Calculated properties

crystal; symmetry; case; functional; remark; result; measured
tetragonal RbAgSi2; P4/mmm; -; r2SCAN+D3(BJ); -; E_form 0.6 eV per atom; -
CdSnN2; I-42d; -; hybrid DFT (HSE06); -; calculated band-gap energy 0.6 eV; -
rhombohedral RbBiSTe; R3m; -; DFT-LDA; -; mean atomic volume 32 Å^3/atom; -
cubic hafnium monosilicide; Fm-3m; -; PET-OMAD-S (machine-learned potential); -; E_form -0.6 eV per atom; HfSi (Pnma): formation enthalpy = -142.26 kJ/mol
tetragonal AcZn2VN4; I-42m; -; DFT (PBEsol); -; E_form -0.7 eV per atom; -
ZrTa2NbB4; Pmm2; -; DFT (PBEsol); -; bulk elastic modulus 261 GPa; -
rhombohedral MgCd4Se2Te3; R3m; -; PET-OMat-S (machine-learned potential); -; minimum optical phonon frequency ω_min at the Γ point (imaginary modes negative) 21.72 1/cm; -
monoclinic SnZrGe2O7; C2; -; LAK; doubtful: it includes the strain energy of another functional's geometry; E_form -2.3 eV per atom; -
monoclinic CsKAg2O4; C2; -3% biaxial strain in the (001) plane, other dimensions held; DFT (r2SCAN); -; "average distance from each atom to its closest neighbor 2.194 angstrom; minimum first-shell distance around Ag 1.987 angstrom; longest Ag–neighbour distance in the first coordination sphere 2.013 angstrom"; -
rhombohedral LiRuBr6; R-3; -; SevenNet-l3i5 (machine-learned potential); not the ground state; bulk elastic modulus 12 GPa; -
BaPdGe3; I4mm; -; MS2; -; electronic DOS in a window of about ±0.2 eV centered on the Fermi energy 0.371 states/eV per atom; -
tetragonal MgZrCd; P4/nmm; -; DFT (r2SCAN); -; mean atomic volume 22 Å^3/atom; -